Al(111) (Fm-3m)/AlNbO<sub>4</sub>(20-1) (C2/m) Schottky contact, coincidence cell 4 | r2SCAN+rVV10 with HSE06 band edges (remark: this method failed a lab check: a barrier's change between two metals on one substrate) | electron barrier 1.78 eV | hole barrier 3.33 eV
In<sub>3</sub>La<sub>9</sub>O<sub>2</sub> in No. 164 | r²SCAN | shear modulus 27 GPa | Young's modulus 70 GPa
Imma Zn2SnO4(010) [spinel (110)] on F-43m InP(110) | r2SCAN+rVV10 | work of separation 1.71 J/m² | shortest distance across 2.10 Å | interface dipole -0.0460 eV
GaZn<sub>2</sub>O<sub>2</sub>N in No. 186 | r2SCAN+rVV10 | density 5.91 g/cm³ | energy above competing phases 4 meV/atom | cohesive energy 4.17 eV/atom
V<sub>3</sub>B<sub>2</sub>(110) (P4/mbm)/Cu(110) (Fm-3m) stack | r2SCAN+rVV10 | work of separation 4.30 J/m² | shortest distance across 2.04 Å | contact potential -0.550 eV
K<sub>2</sub>O(111) (Fm-3m)/SrIn<sub>2</sub>P<sub>2</sub>(0001) (P6<sub>3</sub>/mmc) stack | r2SCAN+rVV10 | work of separation 0.336 J/m² | shortest distance across 3.35 Å | interface dipole -2.33 eV
TiGa<sub>3</sub>(001) (I4/mmm)/WS<sub>2</sub>(0001) (P6<sub>3</sub>/mmc) Schottky contact | r2SCAN+rVV10 with HSE06 band edges (remark: this method failed a lab check: a barrier's change between two metals on one substrate) | electron barrier 0.568 eV | hole barrier 0.936 eV
MnPd(001) (P4/mmm)/Sb<sub>2</sub>Se<sub>3</sub>(100) (Pnma) Schottky contact | r2SCAN+rVV10 with HSE06 band edges (remark: this method failed a lab check: a barrier's change between two metals on one substrate) | electron barrier 0.0384 eV | hole barrier 1.30 eV
InSe(0001) (P-6m2)/InP(111)A (F-43m) interface, coincidence cell 2 | r2SCAN+rVV10 with HSE06 band edges | valence offset (film less substrate) -0.700 eV | conduction offset (film less substrate) -0.981 eV
P6/mmm YSi2(10-11) on P-6m2 MoC(10-11) | r2SCAN+rVV10 | work of separation 3.12 J/m² | shortest distance across 1.93 Å | contact potential 0.0723 eV
Si(111) (Fd-3m)/RbTmO<sub>2</sub>(10-14) (R-3m) stack | r2SCAN+rVV10 | shortest distance across 1.68 Å
CuS(0001) (P6<sub>3</sub>/mmc)/BeSe(111)A (F-43m) stack | r2SCAN+rVV10 | shortest distance across 2.40 Å